DFT (PBEsol) gives monoclinic Mg4Hg6Te3S5Se2 [C2] an energy of mixing from Mg2Hg3S4Se and Mg2Hg3Te4Se in the I-4m2 structure of 25.30 meV/atom.